RPBE//r2SCAN+rVV10 gives the reaction In* + 3 iPrOH(g) → In vacancy holding 3 H + In(OiPr)3(g) at a top In atom (originally bonded to 5 O) on bare bixbyite-type In2O3(111) (1.78 nm² surface cell) (remark: r2SCAN+rVV10 missed its lab check on which materials etch) an overall reaction energy per atom removed of 1.32 eV.
ωB97M-V//ωB97X-D3(BJ) predicts that gaseous Ti(OEt)3⁻ (singlet, anion of: triethoxotitanium) has a ΔE(singlet → triplet) excluding zero-point energy of 0.28 eV.
DFT (r2SCAN) gives an extra Al atom in amorphous WN (relaxed from the largest voids, mean over sites) (remark: not checked against measurements; a learned potential made the glass) a heat of solution relative to bulk Al of -0.79 eV.
r2SCAN on r2SCAN+rVV10 geometries gives the reaction Si-F + HF → Si-F + HF of one molecule with one Si-F bond in fluorosilicate glass (SiOF) with 7% F (modelled as Si36F8O68) (at one 1.58 Å bond picked as typical, with the attacked Si bonded to F at 1.58, O at 1.60, O at 1.60 and O at 1.61 Å, and the leaving F to 1 Si) (remark: not checked against measurements; the glass is a bond-switching model) an energy of the molecular precursor state relative to the gas-phase molecule plus the empty glass of -0.28 eV.
optB88-vdW//rev-vdW-DF2 gives the reaction Ti(CH3)Cl3(g) + 2 SiCl4(g) + 6 H2(g) → TiSi2(s) + CH4(g) + 11 HCl(g) (remark: this method missed its lab check, putting depositions too far uphill) a ΔE_elec of reaction of 8.00 eV, a thermodynamic driving force as ΔG of reaction at 200 °C, each gas at 1 bar of 5.97 eV, a thermodynamic driving force as ΔG of reaction at 300 °C, each gas at 1 bar of 5.52 eV and a thermodynamic driving force as ΔG of reaction at 400 °C, each gas at 1 bar of 5.09 eV.
rev-vdW-DF2 on r2SCAN+rVV10 geometries gives one Ni atom on free-standing monolayer 1H-WS2 with one S vacancy in the upper face (remark: not checked against measurements) an energy barrier for penetration through the sheet from above, measured from the landing site of 4.80 eV and an energy barrier for penetration through the sheet from below, measured from the landing site of 3.54 eV.
hybrid DFT (HSE06) gives an As DB (AsGaIn back-bonded) near Al2O3/In0.5Ga0.5As(001) with As termination (1.4 Å into the In0.5Ga0.5As from interface 2, the lower As-terminated (001) face of In0.5Ga0.5As against Al2O3, total charge 0, reaction: among the atoms of As• + HF, a step that breaks As-H and forms As-H) (remark: one path at one site in one model; a more direct path may be much lower; the dangling bond's spin starts on another atom; more than one step, with one saddle converged; not checked against measurements) a relative energy of the transition state (zero: separated neutral dangling bond and HF gas molecule) of 0.85 eV.
r2SCAN+rVV10 gives one N2 molecule in porous organosilica glass (SiCOH) with Me/Si = 2/3 (simulation cell: Si27C18O45H54) (remark: not checked against measurements; the glass is a bond-switching model; in some cells a lower path may be missing, or the top is approximate, as no saddle converged, or what the saddle joins is unconfirmed) a median permeation barrier over 5 cells (highest point on the lowest-barrier path through the glass, relative to the free gas) of -0.12 eV, a ZPE-corrected permeation barrier (highest point on the lowest-barrier path through the glass, relative to the free gas, median of 5 cells) of -0.11 eV, a median Ea for diffusion (highest transition state on the easiest route through the glass vs. the most stable site, n = 5 cells) of 0.08 eV and a ZPVE-corrected diffusion energy barrier (top of the easiest percolation path through the glass, lowest-energy site taken as zero, median over 5 cells) of 0.07 eV.
RPBE on rescaled rev-vdW-DF2 geometries predicts that Ni in place of one Si atom 4.5 Å below the Si-terminated CoSi2(111) surface (remark: the same calculation in rev-vdW-DF2 missed its lab check on pure metals; the thin clean slab is slightly more stable with its upper planes slid) has an E_f(Ni_Si) referenced to solid Si and FM bulk Ni of 0.62 eV and a seg. energy (ref. like site at depth 6.1 Å, negative favors this site) of -0.01 eV.
LDA on r2SCAN geometries gives 1/2[11-1](011) slip in tetragonal In (space group I4/mmm, no. 139) (remark: not checked against measurements) an unstable stacking energy, atoms relaxed only perpendicular to the fault plane of 77.1 mJ/m².
DFT (r2SCAN) gives an In atom (bonded to 6 O; 3.85 Å from the defect) at an O vacancy holding two H (charge +2; as one H on metal and a hydroxyl; the missing O was bonded to 2 In and 2 Ga; nearest metals Ga at 2.0 Å, In at 2.2 Å, Ga at 2.2 Å, In at 2.7 Å and Ga at 3.4 Å) in amorphous In-Ga-O with In:Ga = 3:1 (remark: such values missed their lab check, which had only other elements; a learned potential made the glass) a ¹¹⁵In quadrupolar coupling constant C_Q of -209 MHz and a quadrupole asymmetry parameter η of 0.79.
transition-state theory on optB88-vdW//r2SCAN+rVV10 predicts that the reaction Hf(NMe2)4 → C8H23HfN4* + H* (by C-H scission; Hf(NMe2)4 = tetrakis(dimethylamido)hafnium) at a full inhibitor layer of iodoethane (bound by EtI → C2H5* + I*; 2.7 per nm²) on clean Cu(111) (lateral cell area 1.48 nm², under 10 Pa of gas) (remark: not checked against measurements; the inhibitors move aside, over an unknown barrier; with estimated vibrations) has an Arrhenius parameter Ea for the rate constant from the adsorbed state at 250 °C of 0.90 eV, a lg(k/s⁻¹) for the reaction starting from the adsorbed state, 250 °C of 1.3 and a log10 of the reactive sticking probability at 250 °C of -10.4.
PBE0-D3(BJ) predicts that gaseous CH2CHC(O)CHCHCCH has a molecular dipole moment of 2.55 D, an ε_HOMO of -7.52 eV, a theoretical HOMO–LUMO energy gap of 4.79 eV, a zero-point energy (ZPE) of 275.0 kJ/mol and a standard molar entropy at 298 K of 371 J/(mol K).
DFT (r2SCAN) gives a free-standing (100) slab, 1.84 nm thick, of cubic Al3Sc (space group Pm-3m, no. 221) (9-layer slab, Al-terminated on both sides) a relaxed interlayer spacing d_1,2 (layers numbered from the top) of 2.064 angstrom, a relaxed interlayer spacing d_2,3 (layers numbered from the top) of 2.062 angstrom and a relaxed interlayer spacing d_3,4 (layers numbered from the top) of 2.051 angstrom.
r2SCAN + Boltzmann transport predicts that flat, uncovered (110) face of LuSi in the CrB structure, ending in a layer of Si atoms (slab cut with (Si) as the second layer, 0.60 Å beneath the top one, primitive surface mesh) (remark: this method missed its lab check on pure metals) has a surface diffuseness 1 − p (0 = fully specular) of 0.639, a one surface's contribution to (ρ − ρ0)d in a thick film, averaged over all current directions of 17.90 μΩ cm nm, a surface-scattering contribution to the resistivity–thickness product per surface, thick-film limit, current along [001] of 1.47 μΩ cm nm, a surface-scattering contribution to the resistivity–thickness product per surface, thick-film limit, current along [1-10] of 34.34 μΩ cm nm, a surface diffuseness 1 − p of the unrelaxed structure (0 = fully specular) of 0.640 and an excess resistivity × film thickness per surface, thick-film limit, assuming completely diffuse surface scattering of 28.00 μΩ cm nm.
DFT (r2SCAN) predicts that Ni at the Σ11 (113)[1-10] symmetric tilt grain boundary in fcc Rh (one solute atom per 0.84 nm²) (remark: not checked against measurements) has an E_seg^FS (substitutional site in bulk Rh → most stable site on either fracture surface, negative = bound) of -0.27 eV.
harmonic transition-state theory on rev-vdW-DF2 gives the reaction AlH3Cl* + TaCl4* → TaHCl4* + AlH2Cl* on Al-terminated Al3Ta(110) (remark: this method missed its lab check on barriers; the program warned about an electronic state; a lower path, on which other bonds change too, may exist) a 200 °C forward rate constant per site at unit coverages, log10(k/s⁻¹) of 3.4, a 300 °C forward rate constant per site at unit coverages, log10(k/s⁻¹) of 5.1 and a 400 °C forward rate constant per site at unit coverages, log10(k/s⁻¹) of 6.3.
r2SCAN+rVV10 predicts that ZrO2 in the tetragonal P42/nmc structure with Zn replacing 3.12% of the cations, charge-balanced by vacancies on 1.56% of the O sites (unstressed, disorder represented by a single Zr31ZnO63 quasirandom cell) (remark: this method missed its lab check) has an energy referenced to the polar Pca21 structure of 12.3 meV per formula unit.
DFT (r2SCAN) gives an O atom (bonded to 1 In and 3 Zn at 1.93 to 2.24 Å) in amorphous In-Ga-Zn oxide (In:Ga:Zn = 5:1:6) (defect-free, quenched sample 3) (remark: such values missed their lab check; a learned potential made the glass) an oxygen-17 quadrupolar coupling C_Q of -2.03 MHz and a quadrupole asymmetry parameter η of 0.85.
HSE06 on r2SCAN geometries gives an O atom (bonded to 1 In and 2 Ga; to 2 In and 1 Ga without the defect; 3.49 Å from the defect) at interstitial H (charge -1; as H on metal; nearest metals Ga at 1.5 Å, In at 1.9 Å, In at 3.1 Å, Ga at 3.2 Å and Ga at 3.2 Å) in amorphous In-Ga-O with In:Ga = 1:1 (remark: such values missed their lab check; a learned potential made the glass; usually not the lowest form at this charge) an oxygen-17 quadrupolar coupling C_Q of 5.39 MHz.
r2SCAN+rVV10 predicts that the Ruddlesden–Popper (RP) compound Sr2ZrO4 ((001)-oriented film, -2% in-plane biaxial strain, Pbca phase) (remark: not checked against measurements) has an O contribution to the valence band maximum of 0.94, a Zr weight at the conduction band minimum (CBM) of 0.82, a Sr weight at the conduction band minimum (CBM) of 0.13 and an O weight at the conduction band minimum (CBM) of 0.05.
DLPNO-CCSD(T)/CBS//B3LYP-D4 plus ωB97M-V/SMD solvation gives the aqueous cleavage of the Si-H bond of Si(OH)F2-H by HF2⁻ (3 further explicit waters, etchant at 1 mol/L, associative path) (remark: this method missed its lab check; in ωB97M-V/SMD it lies below a neighboring minimum, so is no barrier from that side) a G(TS1) − G(separated reactants) for Si–F formation at 25 °C of 20.7 kJ/mol.
DD-r2SCAN predicts that a vanadium atom occupying a Ga lattice site in monoclinic InGaZnO4 (space group P2/m, no. 10) (ordered-cation model, N↑ − N↓ equivalent to 1 μB at q = +1 and 2 μB at q = 0) (remark: such values missed their lab check) has a vertical optical transition energy for electron ionization at q = 0 of 2.57 eV and a vertical emission energy for radiative hole capture at charge state 0 of 1.51 eV.
ωB97M-V//ωB97X-D3(BJ) gives the gas-phase dissociation Rh(CO)(PH3) → Rh(CO) + PH3 (remark: not checked against measurements) a bond strength (BDE, 0 K) of 1.33 eV.
r2SCAN+rVV10 predicts that a shorted capacitor of polar (Pca21) Hf0.5Zr0.5O2 (001) between RuAl(110) electrodes (6 cation planes thick, ordered alloy, CsCl-type RuAl strained to fit the film, abrupt single-domain model, polarization counted from cubic fluorite, at the interface that the polarization points away from) (remark: not checked against measurements) has a Zr(film)–Ru(electrode) contacts per unit interface area of 6.3 per nm², a minimum Zr(film)–Ru(electrode) interatomic distance d_min of 2.72 angstrom, an avg. contact length, film Zr to electrode Ru of 3.26 angstrom, a Hf(film)–Ru(electrode) contacts per unit interface area of 6.3 per nm², a minimum Hf(film)–Ru(electrode) interatomic distance d_min of 2.76 angstrom and an avg. contact length, film Hf to electrode Ru of 3.32 angstrom.
DFT (r2SCAN) predicts that Si on Zr's site next to interstitial O in monoclinic ZrO2 (space group P21/c) (charge 0, at a 3-fold site of O, C1 symmetry, local vibrational mode: the 2nd highest of 2, mainly a stretch of O-Si) (remark: its lab check passed, but had no case like this; the structure may be metastable in r2SCAN) has a ν_harm of 907 cm^-1, a ¹⁸O-labelled mode wavenumber in the harmonic approximation (label replacing the ¹⁶O of the defect) of 904 cm^-1, a harmonic LVM frequency ω with ³⁰Si instead of ²⁸Si as the defect Si atom of 902 cm^-1 and a harmonic vibrational frequency with ¹⁸O substituted for ¹⁶O at an O site 1.66 Å from the defect Si atom of 870 cm^-1.
r2SCAN+rVV10 predicts that the reaction Si-N + H2O → Si-OH + H-N of one molecule with one Si-N bond in a-Si4O5N2 (one site chosen for a low TS energy: bond length 1.75 Å, Si under attack bound to 2 O and 2 N, departing N bound to 3 Si at 115° and 129° from the bond) (remark: this method missed its lab check on reaction energies; a learned potential made the glass; the attacked bond doesn't fully break) has an overall reaction energy from the free gas molecule and guest-free glass to the product (negative if downhill) of -0.44 eV.
DFT (r2SCAN) gives a nearest-neighbor H(i)–Sn(Hf) pair in monoclinic HfO2 (space group P21/c, no. 14) (q = +1) (remark: such values missed their lab check) an O 1s EB(defective) − EB(pristine) in the initial-state picture for an atom 1.1 Å from the defect centre of 2.06 eV, an O 1s EB(defective) − EB(pristine) in the initial-state picture for an atom 2.0 Å from the defect centre of 0.25 eV, an O 1s EB(defective) − EB(pristine) in the initial-state picture for an atom 2.1 Å from the defect centre of 0.29 eV, an O 1s EB(defective) − EB(pristine) in the initial-state picture for an atom 2.2 Å from the defect centre of 0.13 eV, an O 1s EB(defective) − EB(pristine) in the initial-state picture for an atom 2.6 Å from the defect centre of 0.41 eV and an oxygen 1s initial-state chemical shift in binding energy, referenced to the perfect lattice and averaged over the 2 atoms in the lower-valued of 2 distinct sets lying 3.1 Å from the centre of the defect of 0.23 eV.
rev-vdW-DF2 gives Si_Ga in free-standing monolayer GaS (remark: such values missed their lab check) a charge-state transition level (+1/0) referenced to the VBM of 1.90 eV, a charge-state transition level (+1/0) under the CBM of 0.53 eV, a CTL (+1/0) w.r.t. vacuum of -4.55 eV, a charge-state transition level (0/-1) referenced to the VBM of 2.14 eV, a charge-state transition level (0/-1) under the CBM of 0.29 eV and a CTL (0/-1) w.r.t. vacuum of -4.31 eV.
DFT (r2SCAN) gives the V_Si–O complex in hexagonal Pd2Si (space group P-62m, no. 189) (the lowest of the inequivalent Si sites, O next to 1 Si, host Si displaced off the lattice sites) (remark: not checked against measurements) a binding energy Eb between the vacancy and the O interstitial (zero-point vibrations omitted, positive if binding is favourable) of 0.62 eV and a ZPE-corrected binding energy of interstitial oxygen to the vacancy (positive for attraction) of 0.63 eV.
rev-vdW-DF2//r2SCAN+rVV10 gives the reaction IiPr → C9H15N2* + H* (by C-H scission; IiPr = 1,3-diisopropylimidazol-2-ylidene) on bare Ru(0001) (1.01 nm² cell) (remark: r2SCAN+rVV10 missed its lab check on barriers; crowded by its periodic images) an activation energy from the adsorbed state of 0.63 eV and a transition-state energy relative to the separated reactants of -2.17 eV.
DFT (r2SCAN) predicts that the (110) antiphase boundary in cubic BAs (space group F-43m, no. 216) (one fault every 32 Å, translated parallel to the plane from the ideal position, stretched 3% perpendicular to it at constant stress, mechanical work included) (remark: not checked against measurements) has a theoretical bandgap of the fault-free crystal of 1.123 eV.